- monoclinic hafnium oxide, missing O atom (v_{O}), charge +1, spin 1/2, on the O site with 3 Hf at a mean 2.08 Å, about C1 symmetry, nucleus: Hf with 6 O at 2.03 to 2.22 Å, 3.44 Å from the atom with the most spin: PBEsol on HSE06 geometries net spin on the atom (in its Voronoi cell) 0.182 electrons
- amorphous gallium zinc oxide with an atomic Ga:Zn ratio of 5:1, O atom (bonded to 2 Ga and 2 Zn at 1.87 to 2.47 Å), pristine, quenched model 1: HSE06 on r²SCAN geometries (remark: such values missed their lab check; a learned potential made the glass) quadrupole coupling C_Q of ¹⁷O -4.78 MHz